Computed values

formula & space group & case & functional & result \\
\hline
AgPt (11$\bar{2}$0) surface & P$\bar{6}$m2 & 7.0 Å thick film & GGA-PBE & average distance from each atom to its closest neighbor 2.703 Å; separation of the film's two opposite outermost atomic planes 5.788 Å; minimum interatomic distance 2.579 Å \\
C$_2$HfNb (11$\bar{2}$0) surface & R$\bar{3}$m & 8.0 Å thick film & GGA-PBE & average distance from each atom to its closest neighbor 2.174 Å; separation of the film's two opposite outermost atomic planes 6.371 Å; minimum interatomic distance 2.083 Å \\
Br$_3$CsPb (010) surface & Pnma & 6.7 Å thick film & DFT-LDA & average distance from each atom to its closest neighbor 2.955 Å; separation of the film's two opposite outermost atomic planes 6.774 Å; minimum interatomic distance 2.779 Å \\
NiB & - & (001) film, about 9 Å thick, with P for the outermost B & GGA-PBEsol & average distance from each atom to its closest neighbor 2.001 Å; thickness excluding van der Waals radii 8.435 Å; distance from a substituent to the closest unsubstituted atom of the slab 2.190 Å \\
ordered Hf$_{0.5}$Zr$_{0.5}$N (110) surface & P4/mmm & 4.6 Å thick film & GGA-PBE & average distance from each atom to its closest neighbor 2.230 Å; separation of the film's two opposite outermost atomic planes 2.352 Å; minimum interatomic distance 2.208 Å \\
MnTe (11$\bar{2}$0) surface & P6$_3$/mmc & 8.1 Å thick film & DFT-LDA & average distance from each atom to its closest neighbor 2.560 Å; separation of the film's two opposite outermost atomic planes 6.559 Å; minimum interatomic distance 2.547 Å \\
MoN$_2$Ta (11$\bar{2}$0) surface & P3m1 & 7.7 Å thick film & GGA-PBEsol & average distance from each atom to its closest neighbor 1.987 Å; separation of the film's two opposite outermost atomic planes 6.752 Å; minimum interatomic distance 1.930 Å \\
InAl2P2As & P3m1 & (11-20) surface, 4.0 Å film & GGA-PBEsol & average distance from each atom to its closest neighbor 2.354 Å; separation of the film's two opposite outermost atomic planes 2.631 Å; minimum interatomic distance 2.295 Å \\
1T-SnSe2 & P-3m1 & sheet, 2 layers & r²SCAN+D3(BJ) & average distance from each atom to its closest neighbor 2.712 Å; thickness excluding van der Waals radii 9.386 Å; average interlayer distance d 6.233 Å \\
ordered Ta$_{0.5}$Nb$_{0.5}$C (100) surface & C2/m & 6.3 Å thick film & GGA-PBEsol & average distance from each atom to its closest neighbor 2.115 Å; separation of the film's two opposite outermost atomic planes 4.728 Å; minimum interatomic distance 2.063 Å \\
CuLaO$_4$Sr (100) surface & I4mm & 3.8 Å thick film & DFT-LDA & average distance from each atom to its closest neighbor 2.066 Å; separation of the film's two opposite outermost atomic planes 3.019 Å; minimum interatomic distance 1.893 Å \\
rhombohedral Bi$_2$Se$_3$ & - & two-dimensional crystal, 1L & PBE+D3(BJ) & average distance from each atom to its closest neighbor 2.899 Å; thickness excluding van der Waals radii 7.046 Å; lattice parameter a 4.117 Å \\